DFT results

We ran PET-MAD-S 1.6 (machine-learned potential) on SrCdSi (I-4m2) (remark: without LO-TO splitting) and found that its highest zone-center phonon frequency is 367 cm⁻¹.

We ran hybrid DFT (HSE06) on CaCd2ZnSe4 (R3m) (remark: without LO-TO splitting) and found that its highest zone-center phonon frequency is 255 cm⁻¹.

When La5AuS8 (I-4) is calculated with DFT (r2SCAN) (remark: without LO-TO splitting), the highest zone-center phonon frequency is 288 cm⁻¹.

We ran DFT (PBEsol) on MgFeNi2C (P4/mmm) (-1.5% uniaxial deformation along [100], cell otherwise fixed) (remark: without LO-TO splitting) and found that its highest zone-center phonon frequency is 656 cm⁻¹.

We ran PET-OMAD-S (machine-learned potential) on VWSi2C4 (P3m1) (cell parameters taken from HfWSi2C4) (remark: without LO-TO splitting) and found that its highest zone-center phonon frequency is 707 cm⁻¹.

We ran SevenNet-l3i5 (machine-learned potential) on GdSnAl3 (I4mm) (on the lattice of GdGaAl3) (remark: without LO-TO splitting) and found that its highest zone-center phonon frequency is 406 cm⁻¹.

We ran DFT (r2SCAN) on Al4N3P (P3m1) (at 6 GPa) (remark: without LO-TO splitting) and found that its highest zone-center phonon frequency is 806 cm⁻¹.

When Mg2Al2Te4Se (P-3m1) (+0.5% uniaxial strain along [1-100]) is calculated with rVV10 (remark: without LO-TO splitting), the highest zone-center phonon frequency is 388 cm⁻¹.